DFT results

PBEsol predicts that HfVS₄ (I4̄) has a formation energy of -0.84 eV per atom.